Within HSE06, a Hf atom (bonded to 7 O at 1.98 to 2.21 Å; 5.9 Å into the amorphous HfO2 from the interface) in a stack of HfO2 on InAs(001) (In-term.) (remark: one small model of the interface) is found to have a q_IAO(Hf) in the ground state of 1.48 e.
Within r2SCAN+rVV10, t-phase HfO2 (space group P42/nmc) with 6.25 cation% Si (in-plane cell vectors of the polar phase's (001) plane scaled by -1% biaxial strain, own orientation of lowest energy, one special quasi-random Hf30Si2O64 cell) (remark: the tetragonal cell is distorted, and is tetragonal only on average) is found to have a theoretical density of 10.239 g/cc and an effective frequency of the polar lattice vibrations of 250 cm^-1.
Within transition-state theory on PBEsol with r2SCAN+rVV10's prefactor, a single Cu adatom on Si-substituted W(110) (Si in 1/4 of the top layer) (remark: not checked against measurements; the added element's arrangement is assumed) is found to have a k_hop per path along the easiest direction (T = 25 °C) of 34000 s⁻¹, a k_hop per path along the easiest direction (T = 100 °C) of 1.3e+06 s⁻¹, a k_hop per path along the easiest direction (T = 250 °C) of 7.7e+07 s⁻¹ and a k_hop per path along the easiest direction (T = 400 °C) of 7.6e+08 s⁻¹.
Within PBEsol, (Zn, Si)-codoped w-AlN with Zn on 8.33% and Si on 8.33% of cation sites ((0001) growth plane, -3% biaxial strain, one quasi-random Al40Zn4Si4N48 simulation cell, free of domain walls) (remark: the same calculation in r2SCAN+rVV10 missed its lab check) is found to have a substrate-clamped piezoelectric constant d33,f in the out-of-plane direction of 2.24 pm/V.
Within r2SCAN+rVV10, ClF3 on an amorphous InGaZnO4 film surface with [OH] = 6.9 nm⁻² (non-dissociative adsorption, θ = 0.86 nm⁻²) (remark: not checked against measurements; one small patch, and a learned potential made the glass; the surface is metastable, as it has a lower form; at best metastable, as a reacted form is lower in r2SCAN+rVV10) is found to have an adsorbate binding energy E_b (more negative = stronger binding) of -1.28 eV.
The reaction HfCp(NMe2)3 → C11H22HfN3* + H* (by C-H scission; HfCp(NMe2)3 = (cyclopentadienyl)tris(dimethylamido)hafnium) at a full inhibitor layer of butanethiol (bound by BuSH → C4H9S* + ½ H2; 6.1 per nm²), less one molecule per cell, on bare Cu(111) slab (A = 1.48 nm², P = 10 Pa) was studied in transition-state theory on rev-vdW-DF2//r2SCAN+rVV10 (remark: not checked against measurements; a product has no bond to the surface, and might desorb; a surface atom is drawn up, over an unknown barrier; an unconfirmed saddle; assumes that the H is carried off; with estimated vibrations), where its common logarithm of the net per-site reaction rate in s⁻¹ at 150 °C, competition from other reactions ignored equals -25.5, its common logarithm of the net per-site reaction rate in s⁻¹ at 250 °C, competition from other reactions ignored equals -21.1 and its common logarithm of the net per-site reaction rate in s⁻¹ at 350 °C, competition from other reactions ignored equals -18.1.
interstitial H in amorphous In-Ga-Zn oxide (In:Ga:Zn = 2:2:1) (Fermi level at the conduction band minimum, against ½H2) was studied in HSE06 (remark: a learned potential made the glass; not checked against measurements), where its root-mean-square deviation of the formation energy from its site average, charge +1 equals 0.25 eV and its standard deviation of the formation energy over sites in charge state -1 (only hydride configurations counted for charge -1) equals 0.40 eV.
Within HSE06 on r2SCAN+rVV10 geometries, lead-doped tetragonal ZrO2 (space group P42/nmc) with Pb on 9.38% of its cation sites and compensating vacancies on 4.69% of its O sites (stress-free, Zr29Pb3O61 SQS supercell, one configuration) (remark: the same calculation in r2SCAN+rVV10 missed its lab check; the tetragonal cell is distorted, and is tetragonal only on average) is found to have a total energy relative to the ferroelectric orthorhombic phase (Pca21) of -25.2 meV per formula unit.
Within r2SCAN-D4/SMD//B3LYP-D4, the reaction Si(GeH3)(SiH3)(OH)-H + F⁻ (Si-H cleavage, aqueous, SiGe cluster model) (with 3 extra explicit water molecules and 1 M etchant, via an associative route other than the lowest route identified) (remark: this method missed its lab check) is found to have a maximum Gibbs energy rise from the reactants or any minimum to a later transition state at 25 °C of 64.6 kJ/mol.
Within ωB97M-V/SMD//B3LYP-D4, the TS1 structure for attack of HCl on SiF3-OSiH3 (a molecular model of SiO2) leading to Si–O cleavage in water (3 further explicit waters, etchant at 1 mol/L, its parts already together, associative path; at this point: Si-O forms) is found to have a Wiberg bond index of the Si–O bond to the leaving group of 0.77, an IAO charge on the central Si atom of 2.07 e, a leaving-oxygen IAO charge of -1.02 e and a Wiberg index of the developing Si···O bond of 0.24.
Within PBEsol on r2SCAN geometries, an extra Mg atom in hydrogenated amorphous silicon carbide (SiC:H) with 42% H (q = 0, average of the lowest-energy sites of the cells) (remark: not checked against measurements; the glass is a bond-switching model) is found to have an E_sol (ref. bulk Mg) of 1.01 eV and a solution energy referenced to the isolated Mg atom of -0.70 eV.
The reaction Si-O + H2O → Si-OH + H-O of one molecule with one Si-O bond in amorphous Na2Si2O5 network (at the bond with the lowest TS energy found) was studied in rev-vdW-DF2 on r2SCAN+rVV10 geometries (remark: barely checked against measurements; a learned potential made the glass; probably about 0.2 eV too low, to judge by coupled cluster on molecules; the search is unsure in glasses with a metal; the attacked bond doesn't fully break; includes the molecule's move from another atom, where it may react more easily), where its E_TS − E(lowest state of the molecule beside the bond) equals 0.66 eV.
Within r2SCAN+rVV10, a free-standing (001) film of 6 cation layers cut from polar orthorhombic (Pca21) HfO2 (polar axis c, with 1 HF taken up on each face per 26 Å² cell, faces named by its polarization as cut) (remark: not checked against measurements; the film left that phase as it relaxed, and what it became depends on the search) is found to have an interlayer relaxation between cation layers 1 and 2 relative to the bulk (numbered from the positive polar surface) of 3.1 %, an interlayer relaxation between cation layers 2 and 3 relative to the bulk (numbered from the positive polar surface) of 4.2 %, an interlayer relaxation between cation layers 3 and 4 relative to the bulk (numbered from the positive polar surface) of 3.6 %, an interlayer relaxation between cation layers 4 and 5 relative to the bulk (numbered from the positive polar surface) of 3.4 % and an interlayer relaxation between cation layers 5 and 6 relative to the bulk (numbered from the positive polar surface) of 2.5 %.
Within r2SCAN+rVV10, RuO4 adsorbed on a free monolayer of WSe2 (coverage 0.66 per nm², intact) (remark: the gap nearly closes, so it's sensitive to the cell and method) is found to have a deformation energy of the surface of 0.00 eV, an adsorbate contribution to the deformation energy of 0.02 eV, an interaction energy (E_int) of the distorted fragments, adsorbate and surface of -0.48 eV, a nonlocal vdW term of the adsorption energy of -0.27 eV, a ΔE_ZPE on adsorption of 0.00 eV and a highest-frequency harmonic mode of the adsorbate of 977 cm^-1.
A nearest-neighbor C_Al–Cl_O pair in alpha-Al2O3 (space group #167) (charge +2, atom: Cl with 3 Al at 2.15 to 2.28 Å, 1 C at 2.60 Å and 6 O at 2.62 to 2.72 Å, part of the defect) was studied in r2SCAN, where its net Bader charge on Cl in the ground state equals -0.84 e.
the elementary step MoO2Cl2* + H* ⟶ MoO2Cl* + HCl* on H-precovered Mo(321) at 10.8 H per nm² (1.11 nm² of surface per periodic cell) was studied in rev-vdW-DF2 (remark: this method missed its lab check on clean surfaces' barriers; the layer rearranges into a higher form than its reference, and a lower one may exist; only an estimate, as no saddle converged; the clean surface's value is doubtful), where its change in apparent activation energy relative to the clean surface, both measured from the gas phase equals 1.42 eV.